Computed values

Calculations on A15 IrV3 [Pm-3n, No. 223] with PBEsol+DMFT yield a largest persistent d-electron local moment in the paramagnet of 0.149 Bohr magnetons, a largest instantaneous d-shell magnetic moment of 1.850 Bohr magnetons and a quasiparticle mass enhancement factor m*/mb of 1.232.